Calculated properties

[hybrid DFT (HSE06)] 4H-SiC (P63mc), P on Si's site next to interstitial H, 4H polytype, charge +1, spin 1/2, on the hexagonal site of Si, about C3v symmetry (remark: this charge is never the stable one): total net spin on carbon atoms = 0.34 electrons, total net spin on hydrogen atoms = 0.04 electrons, total net spin on phosphorus atoms = 0.41 electrons, total net spin on silicon atoms = 0.21 electrons